Computed values

At the PBE0 level, Lu2Sc2N2O3 in Cm, #8 (remark: doubtful: it includes the strain energy of another functional's geometry) shows an alloy formation enthalpy from the C2/m parent compounds Lu4N2O3 and Sc4N2O3 of 17.31 meV atom⁻¹.